1. α-cristobalite SiO2(101) surface with 4.9 single silanol groups per nm², C atom (in C7H12HfN; bonded to 3 H and N; C-N 1.46 Å) of the adsorbed product of the step O-Hf(C5H5)(NMe2)2* + H2 → O-HfH(C5H5)(NMe2)* + HNMe2 (earlier: HfCp(NMe2)3 binds at O-H and loses NMe2 as HNMe2), adsorbed at an areal density of 0.61/nm²: PBEsol ΔSCF on r2SCAN+rVV10 geometries (remark: not checked against measurements; the product may have lower forms) C 1s core-level shift relative to C bonded to 3 H and one N in gas-phase CpHf(NMe2)3 0.63 eV